| crystal | space group | system | method | remark | result |
|---|---|---|---|---|---|
| Fe1 Ni1 Pt2 | P4/mmm | [001] axis strained uniaxially by -2.25% | r2SCAN+rVV10 | - | near-Fermi-level density of states (DOS, window half-width ≈ 0.2 eV) 0.597 states/eV per atom; mean magnitude of the group velocity on the Fermi surface 4.247 10⁵ m/s; spin polarization around the Fermi energy -56.83 %; maximum spin magnetic moment on a single atom 3.437 μB |
| Hf1 Nb1 Ru1 Zn1 | I4/mmm | shear strain of +3.38% between the [001] and [110] directions | HISS | - | near-Fermi-level density of states (DOS, window half-width ≈ 0.2 eV) 0.423 states/eV per atom; elastic strain energy 4.453 meV atom⁻¹; shearing stress (τ) 2.673 GPa |
| Ag1 Li2 Sn1 | Fm-3m | constrained to the Rh2AgSn lattice | DFT-PBEsol | - | near-Fermi-level density of states (DOS, window half-width ≈ 0.2 eV) 0.267 states/eV per atom; mean magnitude of the group velocity on the Fermi surface 11.23 10⁵ m/s; polarization-averaged intraband plasma energy 7.496 eV; (ρλ)_avg over directions 9.739 10⁻¹⁶ Ω m² |
| Hf1 Nb1 Si6 Ta1 | P2 | - | r2SCAN+D3(BJ) | - | near-Fermi-level density of states (DOS, window half-width ≈ 0.2 eV) 0.206 states/eV per atom |
| ZrMoSe3Te | P3m1 | +1% biaxial strain in the (0001) plane | DFT-HSE06 | - | near-Fermi-level density of states (DOS, window half-width ≈ 0.2 eV) 0.179 states/eV per atom |
| Ga1 Pt2 Sr1 Zn1 | I-4m2 | - | r2SCAN+SOC | - | near-Fermi-level density of states (DOS, window half-width ≈ 0.2 eV) 0.422 states/eV per atom |
| Ag1 Cu1 Si2 Sr1 | I-4m2 | - | DFT-r2SCAN | - | near-Fermi-level density of states (DOS, window half-width ≈ 0.2 eV) 0.302 states/eV per atom; polarization-averaged intraband plasma energy 5.534 eV; intraband plasma frequency ωp (E ∥ ab) 5.186 eV; intraband plasma frequency ωp (E ∥ c) 6.171 eV; (ρλ)_avg over directions 13.76 10⁻¹⁶ Ω m²; resistivity–mean free path product in the basal plane 15.69 10⁻¹⁶ Ω m² |
| C2 Mo3 N2 Zr1 | Pmmm | constrained to the ZrNb3C2N2 lattice | WC | - | near-Fermi-level density of states (DOS, window half-width ≈ 0.2 eV) 0.683 states/eV per atom |
| Pt1 Ta1 | Amm2 | constrained to the MoPt lattice | DFT (LDA) | - | near-Fermi-level density of states (DOS, window half-width ≈ 0.2 eV) 0.921 states/eV per atom |
| In2B3P2Sb3 | Imm2 | - | SCAN+rVV10 | doubtful | near-Fermi-level density of states (DOS, window half-width ≈ 0.2 eV) 0.152 states/eV per atom |
| Sr2Ge3Al5 | P-4m2 | - | DFT-r2SCAN | doubtful | near-Fermi-level density of states (DOS, window half-width ≈ 0.2 eV) 0.362 states/eV per atom |
| Pd3 Zn1 | Pm-3m | (001)-plane biaxial strain: +0.75% | r2SCAN-L | - | near-Fermi-level density of states (DOS, window half-width ≈ 0.2 eV) 1.067 states/eV per atom; mean magnitude of the group velocity on the Fermi surface 3.454 10⁵ m/s; elastic strain energy 0.035 meV atom⁻¹; avg. in-plane stress (+ = tension) 0.463 GPa |
| Al1 In1 Zr2 | Cmmm | - | DFT-r2SCAN | - | near-Fermi-level density of states (DOS, window half-width ≈ 0.2 eV) 0.622 states/eV per atom; mean magnitude of the group velocity on the Fermi surface 4.647 10⁵ m/s; polarization-averaged intraband plasma energy 4.895 eV; (ρλ)_avg over directions 11.82 10⁻¹⁶ Ω m² |
| Mg4IrPtSi2 | P-6m2 | on the lattice of Mg4IrPtAl2 | DFT (LDA) | - | near-Fermi-level density of states (DOS, window half-width ≈ 0.2 eV) 0.163 states/eV per atom |
| Al2 Pd3 Sc1 | P4/mmm | - | DFT-r2SCAN | - | near-Fermi-level density of states (DOS, window half-width ≈ 0.2 eV) 0.419 states/eV per atom; polarization-averaged intraband plasma energy 5.872 eV; intraband plasma frequency ωp (E ∥ ab) 6.461 eV; intraband plasma frequency ωp (E ∥ c) 4.466 eV; (ρλ)_avg over directions 10.58 10⁻¹⁶ Ω m²; resistivity–mean free path product in the basal plane 8.548 10⁻¹⁶ Ω m² |
| AgCd | P4/mmm | - | r2SCAN+D3(BJ)-ATM | - | near-Fermi-level density of states (DOS, window half-width ≈ 0.2 eV) 0.248 states/eV per atom; mean magnitude of the group velocity on the Fermi surface 15.65 10⁵ m/s; polarization-averaged intraband plasma energy 9.313 eV; intraband plasma frequency ωp (E ∥ ab) 9.291 eV; intraband plasma frequency ωp (E ∥ c) 9.355 eV; (ρλ)_avg over directions 8.855 10⁻¹⁶ Ω m² |
| VMo2 | I4/mmm | - | MS2 | - | near-Fermi-level density of states (DOS, window half-width ≈ 0.2 eV) 0.515 states/eV per atom; mean magnitude of the group velocity on the Fermi surface 6.828 10⁵ m/s |
| Mo1 Nb1 W2 | F-43m | - | BLYP | doubtful | near-Fermi-level density of states (DOS, window half-width ≈ 0.2 eV) 0.468 states/eV per atom |
| Nb2 Pd1 Ti3 | P4/mmm | - | DFT-r2SCAN | - | near-Fermi-level density of states (DOS, window half-width ≈ 0.2 eV) 1.272 states/eV per atom; polarization-averaged intraband plasma energy 4.806 eV; intraband plasma frequency ωp (E ∥ ab) 5.548 eV; intraband plasma frequency ωp (E ∥ c) 2.780 eV; (ρλ)_avg over directions 7.558 10⁻¹⁶ Ω m²; resistivity–mean free path product in the basal plane 5.706 10⁻¹⁶ Ω m² |
| Pt1 S1 Te3 V1 | P3m1 | - | r2SCAN+SOC | - | near-Fermi-level density of states (DOS, window half-width ≈ 0.2 eV) 0.499 states/eV per atom; maximum spin magnetic moment on a single atom 2.016 μB; highest atom-resolved orbital moment mL in absolute value 0.043 μB |
| Cu2 In1 Sn3 | P-6m2 | constrained to the Ag3Cu2In lattice | DFT-HSE06 | - | near-Fermi-level density of states (DOS, window half-width ≈ 0.2 eV) 0.350 states/eV per atom |
| C1 Nb2 Si1 | Pmm2 | constrained to the W2CSi lattice | DFT (LDA) | - | near-Fermi-level density of states (DOS, window half-width ≈ 0.2 eV) 0.687 states/eV per atom; mean magnitude of the group velocity on the Fermi surface 3.079 10⁵ m/s |
| Fe1 V4 W1 | Cmmm | - | DFT (LDA) | - | near-Fermi-level density of states (DOS, window half-width ≈ 0.2 eV) 0.568 states/eV per atom |
| Ge1 Pt3 Ru3 Si2 | P-62m | - | DFT-r2SCAN | - | near-Fermi-level density of states (DOS, window half-width ≈ 0.2 eV) 0.769 states/eV per atom |
| Cs2AuCdI | P4/nmm | - | HSEsol+SOC | - | near-Fermi-level density of states (DOS, window half-width ≈ 0.2 eV) 0.246 states/eV per atom |
| Ga3 Nb1 V2 | C2/m | - | WC | - | near-Fermi-level density of states (DOS, window half-width ≈ 0.2 eV) 0.673 states/eV per atom |
| Au5 In1 P1 | P4/mmm | - | r2SCAN+rVV10 | - | near-Fermi-level density of states (DOS, window half-width ≈ 0.2 eV) 0.324 states/eV per atom |
| Au2AgIn2Sn | P-4m2 | -2.25% biaxial strain in the (001) plane, other dimensions held | DFT-HSE06 | - | near-Fermi-level density of states (DOS, window half-width ≈ 0.2 eV) 0.275 states/eV per atom; avg. in-plane stress (+ = tension) -4.247 GPa |
| La2Ag3AuSi4 | C222 | at 3 GPa | vdW-DF-cx | - | near-Fermi-level density of states (DOS, window half-width ≈ 0.2 eV) 0.250 states/eV per atom |
| As1 Cu3 Se2 Te2 | C2 | [001] axis strained uniaxially by +1% | HSEsol+SOC | - | near-Fermi-level density of states (DOS, window half-width ≈ 0.2 eV) 0.029 states/eV per atom; elastic strain energy 0.344 meV atom⁻¹; uniaxial tensile stress (negative in compression) 0.468 GPa |
| Mg2CdPd3Zn2 | Immm | - | DFT-r2SCAN | - | near-Fermi-level density of states (DOS, window half-width ≈ 0.2 eV) 0.268 states/eV per atom |
| Ag1 Au1 Cu1 Sb1 Te4 | P222 | constrained to the AgAuCuVTe4 lattice | TASK | - | near-Fermi-level density of states (DOS, window half-width ≈ 0.2 eV) 0.770 states/eV per atom |